Tin at the magnesium position in rocksalt MgO (charge +1, spin 1/2, about Oh symmetry, nucleus: Mg with 6 O at 2.06 to 2.11 Å, 4.25 Å from the atom with the most spin, mean of 6 alike) was studied in HSE06 hybrid DFT (remark: this charge is never the stable one), where its CQ(²⁵Mg) equals -1.36 MHz, its quadrupolar asymmetry parameter ηQ equals 0.00, its Voronoi atomic spin population ρ equals 0.009 electrons, its spin-up minus spin-down s occupation in the atom's PAW sphere equals 0.002 electrons, its p-orbital spin population in the atom's PAW sphere equals 0.002 electrons and its d-orbital spin population in the atom's PAW sphere equals 0.001 electrons.